Relaxed structures from a DFT study of these cases:
- a Ge dangling bond (backed by three Ge) with N in place of the Ge near the interface of GeO2 on Ge(001)
- a Ge dangling bond (backed by three Ge) near the interface of GeO2 on Ge(001)

They can include metastable forms and reference structures, such as a clean host or a free molecule. Learned potentials proposed many of the starting structures, and made any amorphous part.

A periodic cell (Ge123H5NO63), relaxed in HSE06:
192
Lattice="11.3532 0 0 0 11.3532 0 0.4811 -0.3806 28.5721" pbc="T T T"
H 4.338 9.297 0.097
O 4.997 4.841 0.153
O 5.779 0.571 0.534
O 8.566 8.225 0.83
O 3.147 2.817 0.864
H 11.143 5.42 1.032
Ge 7.184 1.344 1.304
Ge 2.018 7.432 1.289
Ge 9.748 9.463 1.354
Ge 1.957 1.634 1.454
Ge 4.265 4.019 1.539
Ge 3.848 9.159 1.523
Ge 10.175 4.354 1.551
Ge 7.438 7.101 1.674
Ge 0.177 8.37 2.682
Ge 3.026 11.161 2.737
Ge 8.564 11.171 2.674
Ge 0.158 2.725 2.769
Ge 5.894 2.754 2.843
Ge 2.914 5.621 2.761
Ge 5.715 8.328 2.888
Ge 8.722 5.576 3.045
Ge 10.043 1.238 4.106
Ge 4.468 1.227 4.187
Ge 1.528 4.171 4.212
Ge 1.499 9.85 4.175
Ge 7.157 9.835 4.205
Ge 7.241 4.134 4.329
Ge 4.368 6.879 4.3
Ge 10.198 7.018 4.295
Ge 2.995 2.693 5.555
Ge 8.683 2.656 5.627
Ge 2.933 8.39 5.607
Ge 8.649 8.426 5.595
Ge 11.431 11.221 5.61
Ge 0.173 5.545 5.715
Ge 5.786 5.504 5.726
Ge 5.817 11.219 5.703
Ge 1.54 1.293 6.988
Ge 7.24 6.985 7.03
Ge 7.261 1.275 7.09
Ge 4.373 4.061 7.089
Ge 10.074 4.098 7.067
Ge 1.581 6.968 7.102
Ge 4.359 9.777 7.066
Ge 10.036 9.812 7.07
Ge 8.632 5.542 8.441
Ge 2.922 11.216 8.441
Ge 0.154 2.681 8.468
Ge 5.815 2.67 8.497
Ge 2.985 5.516 8.503
Ge 5.806 8.358 8.476
Ge 11.46 8.371 8.472
Ge 8.646 11.209 8.526
Ge 4.358 1.248 9.874
Ge 10.102 1.269 9.919
Ge 1.556 4.091 9.914
Ge 7.229 4.138 9.88
Ge 4.417 6.918 9.925
Ge 10.038 6.943 9.887
Ge 1.519 9.788 9.889
Ge 7.201 9.781 9.918
Ge 2.984 2.663 11.334
Ge 8.679 2.741 11.266
Ge 11.464 5.517 11.285
Ge 2.97 8.373 11.277
Ge 8.62 8.351 11.328
Ge 5.729 11.175 11.306
Ge 5.809 5.48 11.368
Ge 11.474 11.169 11.365
Ge 7.173 1.335 12.57
Ge 10.089 4.116 12.749
Ge 1.544 6.944 12.66
Ge 1.605 1.203 12.758
Ge 4.392 4.044 12.818
Ge 7.208 6.935 12.765
Ge 4.329 9.762 12.783
Ge 10.016 9.757 12.791
Ge 8.473 -0.073 14.016
Ge 11.541 2.637 14.098
Ge 2.92 5.531 14.113
Ge 11.528 8.316 14.149
Ge 5.849 2.563 14.215
Ge 8.666 5.551 14.157
Ge 5.731 8.325 14.181
Ge 2.974 -0.189 14.309
Ge 10.016 1.224 15.386
Ge 1.643 4.009 15.525
Ge 7.263 4.087 15.532
Ge 6.988 9.951 15.514
Ge 10.107 6.942 15.589
Ge 4.235 6.963 15.623
Ge 1.499 9.725 15.719
Ge 4.66 0.93 15.79
Ge 9.035 8.981 16.567
N 5.664 10.819 16.583
Ge 10.835 10.735 16.714
Ge 8.931 2.85 16.817
Ge 5.664 5.395 16.811
Ge 3.432 2.887 16.943
Ge 11.35 5.224 16.903
Ge 2.999 8.454 17.238
O 10.086 4.07 17.319
O 4.576 4.147 17.479
O 6.543 6.405 17.99
Ge 4.856 9.908 18.05
H 0.596 5.641 18.231
O 8.494 8.841 18.237
O 10.781 0.092 18.351
O 8.427 2.14 18.359
O 2.486 2.505 18.383
O 2.233 7.535 18.613
O 4.318 -0.081 19.025
O 5.777 8.874 19.178
O 10.793 7.533 19.334
Ge 6.462 7.289 19.499
O 6.861 4.02 19.552
Ge 9.292 8.382 19.702
O 1.177 9.796 19.718
Ge 8.313 3.063 19.828
Ge 1.061 8.059 19.814
Ge 11.111 10.798 19.925
Ge 2.671 2.945 20.057
O 9.766 3.97 20.127
O 3.932 4.122 20.225
O 8 7.429 20.37
O 1.236 3.755 20.578
Ge 5.562 4.53 20.62
O 5.558 6.275 20.628
O 9.803 9.811 20.574
Ge 4.172 0.259 20.73
O 11.501 0.767 20.951
O 2.958 1.481 20.953
O 8.098 2.071 21.241
O 5.696 0.864 21.294
Ge 11.028 3.901 21.321
O 1.29 7.622 21.486
O 3.766 10.167 21.607
Ge 6.593 2.096 22.126
O 5.935 3.722 22.133
O 10.943 5.448 22.075
O 5.8 8.399 22.541
Ge 11.307 1.12 22.647
O 10.742 2.764 22.604
Ge 0.465 6.755 22.773
Ge 4.523 9.511 23.029
O 10.185 -0.019 23.278
O 1.392 1.026 23.628
O 3.459 2.904 23.631
O 10.486 7.558 23.628
O 7.748 6.423 23.714
O 6.897 1.682 23.774
Ge 6.173 7.198 23.774
O 1.754 6.302 23.864
O 3.293 8.676 23.947
H 3.924 3.661 23.999
O 4.709 6.198 23.956
O 5.068 10.856 23.996
Ge 3.225 7.02 24.503
O 7.929 10.485 24.528
Ge 6.543 0.186 24.588
Ge 2.161 2.261 24.59
Ge 9.277 6.723 24.613
Ge 9.53 -0.214 24.887
O 1.017 3.529 24.918
O 10.084 5.255 25.116
O 6.084 8.257 25.168
H 9.513 1.069 25.69
O 10.359 9.835 25.677
O 2.844 1.52 26.013
Ge 11.274 4.322 25.995
O 8.746 7.607 26.037
O 3.088 6.855 26.241
O 6.363 0.66 26.258
O 1.628 10.266 26.437
Ge 7.112 8.005 26.538
O 10.404 3.046 26.829
O 0.46 7.784 26.935
Ge 11.496 9.492 26.922
Ge 2.657 0.157 27.065
O 0.911 5.156 27.179
O 6.405 6.604 27.288
Ge 1.758 6.69 27.397
O 4.179 10.726 27.428
O 6.907 9.453 27.49
Ge 5.916 10.916 27.523
O 8.1 4.331 27.688
Ge 9.355 3.226 28.231
O 1.805 0.648 28.505
Ge 6.938 5.407 28.45
O 10.848 9.918 28.491
O 8.622 1.651 28.552

A periodic cell (Ge123H5NO63, charge +1, net moment 1 μB), relaxed in HSE06:
192
Lattice="11.3532 0 0 0 11.3532 0 0.4811 -0.3806 28.5721" pbc="T T T"
O 5 4.839 0.149
H 4.345 9.295 0.087
O 5.779 0.566 0.53
O 8.566 8.227 0.829
O 3.148 2.818 0.866
H 11.158 5.414 1.03
Ge 7.184 1.344 1.288
Ge 2.017 7.427 1.269
Ge 9.75 9.463 1.341
Ge 1.956 1.632 1.441
Ge 4.267 4.02 1.53
Ge 10.176 4.352 1.532
Ge 3.849 9.153 1.509
Ge 7.439 7.096 1.659
Ge 0.181 8.365 2.673
Ge 3.028 11.156 2.726
Ge 8.566 11.173 2.668
Ge 0.155 2.724 2.76
Ge 5.896 2.75 2.839
Ge 2.912 5.626 2.756
Ge 5.716 8.326 2.88
Ge 8.725 5.571 3.034
Ge 10.044 1.238 4.096
Ge 4.468 1.224 4.172
Ge 1.527 4.169 4.197
Ge 1.5 9.848 4.162
Ge 7.158 9.834 4.19
Ge 7.243 4.133 4.319
Ge 4.37 6.879 4.29
Ge 10.198 7.015 4.28
Ge 2.994 2.691 5.552
Ge 8.685 2.654 5.626
Ge 2.932 8.389 5.604
Ge 8.649 8.423 5.591
Ge 11.432 11.219 5.605
Ge 0.174 5.545 5.712
Ge 5.786 5.503 5.723
Ge 5.816 11.215 5.699
Ge 1.539 1.29 6.979
Ge 7.241 6.981 7.023
Ge 7.259 1.272 7.08
Ge 4.373 4.059 7.08
Ge 10.077 4.097 7.058
Ge 1.582 6.967 7.096
Ge 4.36 9.774 7.057
Ge 10.036 9.811 7.059
Ge 8.634 5.541 8.445
Ge 2.922 11.214 8.444
Ge 0.155 2.677 8.473
Ge 5.813 2.668 8.499
Ge 2.984 5.513 8.507
Ge 5.806 8.355 8.478
Ge 11.459 8.372 8.475
Ge 8.645 11.206 8.528
Ge 4.357 1.247 9.871
Ge 10.099 1.266 9.914
Ge 1.558 4.087 9.912
Ge 7.228 4.135 9.875
Ge 4.416 6.917 9.922
Ge 10.039 6.944 9.885
Ge 1.519 9.789 9.886
Ge 7.2 9.778 9.914
Ge 2.982 2.659 11.345
Ge 8.676 2.739 11.275
Ge 11.467 5.518 11.292
Ge 8.618 8.349 11.337
Ge 2.97 8.373 11.287
Ge 5.729 11.173 11.312
Ge 5.81 5.478 11.376
Ge 11.472 11.168 11.374
Ge 7.172 1.329 12.573
Ge 10.089 4.115 12.749
Ge 1.545 6.943 12.665
Ge 1.605 1.196 12.764
Ge 4.396 4.039 12.821
Ge 7.204 6.936 12.769
Ge 4.329 9.764 12.786
Ge 10.017 9.755 12.795
Ge 8.472 -0.074 14.031
Ge 11.541 2.64 14.11
Ge 2.923 5.529 14.126
Ge 5.852 2.557 14.229
Ge 8.667 5.551 14.168
Ge 5.729 8.325 14.195
Ge 11.528 8.313 14.161
Ge 2.973 -0.191 14.323
Ge 10.018 1.225 15.39
Ge 1.644 4.009 15.535
Ge 7.264 4.086 15.534
Ge 6.985 9.95 15.528
Ge 10.104 6.942 15.599
Ge 4.231 6.966 15.629
Ge 1.5 9.722 15.726
Ge 4.66 0.927 15.803
Ge 9.033 8.98 16.581
N 5.66 10.818 16.591
Ge 10.833 10.736 16.727
Ge 8.931 2.849 16.832
Ge 5.667 5.397 16.825
Ge 11.352 5.226 16.917
Ge 3.429 2.887 16.959
O 10.088 4.07 17.315
Ge 3.001 8.455 17.258
O 4.578 4.146 17.476
O 6.537 6.419 17.992
Ge 4.857 9.913 18.07
H 0.594 5.639 18.249
O 8.492 8.842 18.247
O 10.779 0.095 18.357
O 8.421 2.144 18.368
O 2.481 2.507 18.392
O 2.228 7.532 18.617
O 4.314 -0.072 19.029
O 5.781 8.88 19.188
O 10.792 7.534 19.334
Ge 6.462 7.292 19.513
O 6.869 4.034 19.558
Ge 9.293 8.382 19.714
O 1.175 9.797 19.707
Ge 8.314 3.069 19.841
Ge 1.057 8.062 19.822
Ge 11.112 10.801 19.933
Ge 2.671 2.949 20.069
O 9.777 3.963 20.121
O 3.942 4.116 20.215
O 8.001 7.427 20.378
O 1.241 3.77 20.584
Ge 5.565 4.532 20.628
O 5.552 6.278 20.631
O 9.807 9.812 20.581
Ge 4.17 0.266 20.739
O 11.504 0.772 20.953
O 2.952 1.482 20.96
O 8.098 2.076 21.25
O 5.696 0.874 21.291
Ge 11.03 3.905 21.326
O 1.288 7.63 21.492
O 3.766 10.167 21.603
Ge 6.591 2.1 22.134
O 5.936 3.727 22.14
O 10.937 5.457 22.07
O 5.797 8.399 22.537
O 10.746 2.768 22.608
Ge 11.307 1.123 22.651
Ge 0.46 6.76 22.776
Ge 4.521 9.511 23.028
O 10.181 -0.017 23.274
O 1.391 1.024 23.632
O 3.469 2.894 23.623
O 10.483 7.563 23.629
O 7.746 6.424 23.71
O 6.896 1.685 23.779
Ge 6.171 7.198 23.768
O 1.749 6.304 23.868
O 3.291 8.677 23.945
H 3.938 3.648 23.992
O 4.707 6.197 23.952
O 5.064 10.859 23.993
Ge 3.224 7.02 24.496
O 7.924 10.484 24.529
Ge 6.54 0.186 24.586
Ge 2.168 2.261 24.584
Ge 9.273 6.723 24.609
Ge 9.525 -0.213 24.882
O 1.031 3.535 24.912
O 10.084 5.255 25.109
O 6.079 8.258 25.163
H 9.509 1.07 25.687
O 10.353 9.836 25.675
O 2.846 1.522 26.013
Ge 11.277 4.322 25.981
O 8.743 7.601 26.039
O 3.086 6.857 26.237
O 6.357 0.661 26.256
O 1.631 10.26 26.432
Ge 7.109 8.007 26.53
O 10.409 3.042 26.816
O 11.805 7.785 26.943
Ge 11.494 9.495 26.913
Ge 2.658 0.154 27.055
O 0.903 5.154 27.177
O 6.396 6.61 27.287
Ge 1.751 6.687 27.38
O 4.176 10.725 27.438
O 6.903 9.451 27.49
Ge 5.913 10.914 27.516
O 8.1 4.33 27.674
Ge 9.356 3.225 28.211
Ge 6.938 5.406 28.432
O 1.804 0.646 28.498
O 8.624 1.652 28.544
O 10.85 9.923 28.487
